SrO$_2$ (I4/mmm, #139), CB electrons by HSE06+SOC => Seebeck coefficient α for a doping density of 1e+18/cm³ at 300 K -445 μV/K, Seebeck coefficient α for a doping density of 1e+19/cm³ at 300 K -251 μV/K, Seebeck coefficient α for a doping density of 1e+20/cm³ at 300 K -90 μV/K
Fe$_{0.74}$Si$_{0.14}$Zr$_{0.12}$ amorphous alloy by DFT-r2SCAN (remark: a learned potential made the glass; the density missed its lab check) => modulus of elasticity 134.686 GPa, mean coordination by solid-angle shells 12.435, mean bond length by solid-angle shells 2.656 Å
Rh3IrZn4 (P4/mmm) by DFT-r2SCAN => zz component of the Ir electric-field-gradient tensor in its principal axis system -0.09 ×10²¹ V/m², EFG asymmetry parameter η at the Ir site 0.00, magnitude of e²qQ/h at the Ir site 1.83 MHz, highest ν$_{NQR}$(Ir) 0.915 MHz
TaFePd$_{14}$ (P4/mmm, #123) by r2SCAN+SOC => local orbital moment on Fe for spin quantisation along the c axis 0.058 μB, local orbital moment on Fe for spin quantisation along the a axis 0.064 μB